1. RbLuF4 in R-3m: DFT (r2SCAN) volume 16 Å³ per atom
2. Sc2Pt2In in P4/mbm: DFT (r2SCAN) ρ_calc 10.38 g/cm3, decomposition energy (negative if stable) 2 meV per atom, cohesive energy (E_coh) 5.51 eV atom⁻¹, DOS at E_F 0.51 per eV per atom
3. Ba2ZrMoO6 in P4_2/mmc: r2SCAN+U largest altermagnetic band splitting 0.21 eV, mean altermagnetic spin-splitting energy ⟨ΔE⟩ 0.048 eV, energy gain of the most stable altermagnetic configuration over the lowest non-altermagnetic one 8.9 meV per magnetic atom
4. Heusler Au2MnIn: DFT (r2SCAN) formation energy from the elements -0.3 eV atom⁻¹
5. MgPd3S6 in C2/m: rev-vdW-DF2 ρ_calc 4.87 g/cm3, decomposition energy (negative if stable) 81 meV per atom
6. Mn2CrO6 in C2/m: DFT (r2SCAN) volume 10 Å³ per atom
7. MnWF5 in Cm: r2SCAN+U ρ_calc 5.58 g/cm3
8. ordered Ga0.75Al1.25O3 in R3: DFT (r2SCAN) ρ_calc 4.99 g/cm3, decomposition energy (negative if stable) 13 meV per atom, cohesive energy (E_coh) 5.87 eV atom⁻¹
9. Ag3Cu3Mn2O10 in C2/m: r2SCAN+U formation energy from the elements -1.0 eV atom⁻¹
10. PrHfAs in P4/nmm: r2SCAN+rVV10 formation energy from the elements -1.1 eV atom⁻¹
11. Si2H6S in Pnn2: r2SCAN+D4 ρ_calc 1.27 g/cm3
12. Mg2SeS in I-42d: HSEsol formation energy from the elements -1.5 eV atom⁻¹